First-principles data

ordered Ta0.5Nb0.5P [Cm], neutral Ta_i center, supercell of 36 atoms
functional: r2SCAN
largest displacement magnitude among host-lattice atoms: 1.600 Å

Ga3Sb2As [Imm2], neutral H_i center, supercell of 30 atoms
functional: r2SCAN
largest displacement magnitude among host-lattice atoms: 0.519 Å

ordered WGe0.5Si1.5 [Cmmm], neutral H_i center, supercell of 24 atoms
functional: PBEsol
largest displacement magnitude among host-lattice atoms: 0.135 Å

Sn4As3 [R-3m], neutral Sn_i center, supercell of 28 atoms
functional: r2SCAN
largest displacement magnitude among host-lattice atoms: 1.646 Å

fluorite-type CoSi2 [Fm-3m], neutral N_i center, supercell of 48 atoms
functional: PBEsol
remark: doubtful: a reported test of magnetic order or of stability may not show what is said of it
largest displacement magnitude among host-lattice atoms: 1.490 Å

zinc-blende InP, neutral H_i center, supercell of 32 atoms
functional: PBE
largest displacement magnitude among host-lattice atoms: 0.474 Å

ThZn4 [I4/mmm], neutral C interstitial, under -1.5% of biaxial strain in the (001) plane, 25-atom cell
functional: PBEsol
largest displacement magnitude among host-lattice atoms: 0.229 Å

TaVN2 [P-6m2], neutral C_i center, supercell of 36 atoms
functional: PBEsol
largest displacement magnitude among host-lattice atoms: 0.688 Å

BaPdF4 [I4/mcm], neutral H_i center, supercell of 24 atoms
functional: PBE
largest displacement magnitude among host-lattice atoms: 0.409 Å

Cs2LiInCl6 [Fm-3m], neutral H_i center, supercell of 30 atoms
functional: PBEsol
largest displacement magnitude among host-lattice atoms: 0.484 Å

LaAgHf2O6 [Pmn21], neutral O interstitial, 40-atom cell
functional: PBE
largest displacement magnitude among host-lattice atoms: 0.780 Å

PdAu [R-3m], neutral O interstitial, under +1% of biaxial strain in the (0001) plane ({111} on the underlying cubic axes), 32-atom cell
functional: PBEsol
largest displacement magnitude among host-lattice atoms: 0.279 Å